DFT results

aqueous [Cu(H2O)4]⁺, tetrahedral, singlet / B3LYP-D4/C-PCM with no outer waters / distance from Cu to the nearest coordinated water oxygen 2.130 Å / d_max(Cu–OH2) 2.171 Å